Calculated properties

When Ga3Sc2AlN6 (No. 156) is calculated with DFT (PBEsol), the hole conductivity effective mass (directional harmonic mean) is 0.686 m₀.
When Al3CoGd2 (No. 194) is calculated with PBE+U, the largest single-site spin moment (m_max) is 7.010 μ_B.
When alpha-quartz SiO2 is calculated with PBE+D3(BJ), the energy relative to the Pna21 phase is -14.71 meV per atom.
We ran GFN1-xTB (tight binding) on a sheet of NbSSe (biaxially strained in plane by -1.5%) and found that its computed band gap is 0.00 eV.
Measurements on Ag5Ba (P6/mmm) find a = 5.71, c = 4.64 Å (D2d). We ran DFT (r2SCAN) on Ag5Ba (No. 191) and found that its theoretical density is 8.235 g/cm3, its mean nearest-neighbour (NN) spacing is 2.929 Å, its lattice parameter a is 5.895 Å, its unit-cell parameter c is 4.533 Å and its mean first-shell distance ⟨R⟩ for the Ag site is 2.872 Å.
We ran DFT-LDA on Al3As2P (No. 156) and found that its incompressibility is 80 GPa.
We ran DFT (PBE) on In4Au (No. 68) ((001) plane strained biaxially by -1.5%) and found that its atomic volume is 25.6 Å3/atom.
We ran DFT (PBEsol) on GaInO3 (No. 8) (-3% [010] uniaxial strain) and found that its lattice parameter a is 12.31 Å, its unit-cell edge length b is 3.084 Å, its unit-cell parameter c is 6.469 Å, its theoretical density is 6.539 g/cm3, its mean nearest-neighbour (NN) spacing is 1.946 Å and its minimum first-shell coordination distance d_min of Ga is 1.856 Å.